Calculated properties

Within DFT (PBEsol), tetragonal CrMn₂Ni [P4/mmm] (remark: doubtful) is found to have a lowest optical phonon at the zone centre (negative if imaginary) of 188.8 cm⁻¹.